Computed values

scalar-relativistic CCSD(T) predicts that an isolated pair of neutral K and Bi atoms (lowest electronic state found, head-on collision, by centre-of-mass energy) (remark: not checked against measurements; lacks spin-orbit coupling, which matters here) has a minimum approach distance at an energy of 1 eV of 2.468 Å, a minimum approach distance at an energy of 3 eV of 2.203 Å, a minimum approach distance at an energy of 10 eV of 1.836 Å, a minimum approach distance at an energy of 30 eV of 1.521 Å and a minimum approach distance at an energy of 100 eV of 1.187 Å.